DFT results

[HSE06] an O vacancy with added 2 F near the interface of monoclinic HfO2(001) on amorphous SiO2, 1.5 Å into the monoclinic HfO2 from interface 1 (remark: one site in one model; a lower state of another sort isn't counted; not checked against measurements): binding energy (positive if bound) relative to 2 separate atoms of interstitial F 3.4 Å into the monoclinic HfO2 (Fermi level at the VBM of monoclinic HfO2) = 6.19 eV, binding energy (positive if bound) relative to 2 separate atoms of interstitial F 3.4 Å into the monoclinic HfO2 (Fermi level at mid-gap of monoclinic HfO2) = 6.19 eV